DFT results

Compound, Space group, Case, Functional, Remark, Result
aqueous-phase hydrolysis of the Si-N linkage by H3O⁺ in the Si(NH2)3-NHBH2 cluster representing SiBN, -, "associative attack at 1 molar etchant, with 3 more water molecules included explicitly", LC-ωPBE-D3(BJ)/SMD//B3LYP-D4, "this method missed its lab check; probably overstates the barrier, as another protonated group would leave first; ωB97M-V's Si-N barriers are far below those from measured etch rates", Gibbs free energy barrier at 25 °C (largest rise from the reactants or any preceding minimum) 114.5 kJ/mol; log10(k_Eyring/s⁻¹) per bond at 25 °C with 1 mol/L etchant -7.3
an O vacancy near the interface of Al2O3 on Al0.25Ga0.75N(0001), -, "3.9 Å into the amorphous Al2O3 from interface 2, the N face, (000-1), of Al0.25Ga0.75N against Al2O3, at a site bonded to 4 Al", TASK, one site in one model; a lower structure may be missing; the same calculation in HSE06 missed its lab check, effective U for charge state +1 -1.39 eV
hexagonal TaSi2 (tantalum disilicide), P6_422, "(10-12)-oriented surface, outer planes as cut: Ta/Ta/Si/Si at depths of 0.0/0.4/0.5/0.8 Å", rev-vdW-DF2, not checked against measurements; the surface reconstructs far from this termination, surface energy γ (at mid-range chemical potentials) 2.92 J m⁻²; surface energy γ (Si-poor limit) 2.87 J m⁻²; surface energy γ (Si-rich limit) 2.96 J m⁻²
gaseous W2Cl10, -, "from the crystal with space group P-1, 1 formula unit per primitive cell, hypothetical packing copied from the Mo analogue", rev-vdW-DF2, -, dipole moment 0.00 D; lowest harmonic wavenumber 45 cm⁻¹; mean W-Cl bond length 2.357 Å
amorphous In-Ga oxide (In:Ga = 1:1), -, "In atom (bonded to 6 O at 2.05 to 2.25 Å), defect-free, quenched sample 1", LAK on r2SCAN geometries, "such values missed their lab check, which had only other elements; a learned potential made the glass", ¹¹⁵In C_Q -248 MHz
D022 vanadium trialuminide, -, "single-crystalline D0_22 phase, (110) top surface, in-plane current with I ⟂ [1-11], specularity parameter p = 0 at all surfaces", r2SCAN + a Boltzmann size-effect model, not checked against measurements; its bulk resistivity comes from a calculation that missed its lab check, "line resistivity at 295 K (5 nm CD, aspect ratio 1) 264 uOhm cm; line resistivity at 295 K (10 nm CD, aspect ratio 1) 155 uOhm cm; line resistivity at 295 K (20 nm CD, aspect ratio 1) 97.4 uOhm cm"
"Al0.67Sc0.33N (wurtzite), Ga content 8.33% of cation sites", -, "no applied stress, one SQS realization with cell contents Al28Sc16Ga4N48", r2SCAN, -, √(C33^D/ρ) 8.54 km s⁻¹
alpha-quartz SiO2, P3221, "interstitial C, charge 0, C1 symmetry", HSE06 at r2SCAN's lattice, -, C–O bond length at the defect 1.222 Å
cubic Cu (copper), Fm-3m, "B_i-H_i defect pair, 108-site supercell, pair separation 3.72 Å, 1 common host neighbor, B coordinated by 6 Cu and H by 6 Cu", RPBE on rescaled r2SCAN geometries, not checked against measurements; the lone B has another site of nearly the same energy, binding energy (positive for attraction) 0.005 eV
surface reaction SiIOC(CH3)(CHC(CH3)(O))(ads) → acac(ads) + SiI(ads) on IrSi(011) with Si termination (lattice parameters b < a < c), -, acac: acetylacetonate, r2SCAN+rVV10//rev-vdW-DF2, not checked against measurements; an adsorbate has partly split, reaction energy with each species adsorbed separately 0.83 eV
"TiO2/SnO2 superlattice (anatase structure, (001) orientation)", -, "1:1 cation layers per repeat, no external stress", PBEsol, not checked against measurements, energy relative to 0.5 anatase TiO2 + 0.5 rutile SnO2 229.9 meV per formula unit
"NEt3 adsorbed on TiN(111), with a full layer of O in the places of the next N, and H on one O in three", -, 1.08 intact molecules per nm², vdW-DF2, "not checked against measurements; an idealized termination; at best metastable, as a reacted form is lower in r2SCAN+rVV10", "energy of adsorption, negative when adsorption is favorable -0.53 eV"